{"compound": "rhombohedral lithium metaniobate(11-20)", "space_group": "R3c", "system": "film thickness 10.4 Å", "method": "LDA", "electron affinity [eV]": 3.90, "lab value": "LiNbO3 (R3c): electron affinity = 1.5 eV"}
{"compound": "W2MoTe3Se3", "system": "2D slab", "method": "HSE", "remark": "doubtful", "electron affinity [eV]": 3.63}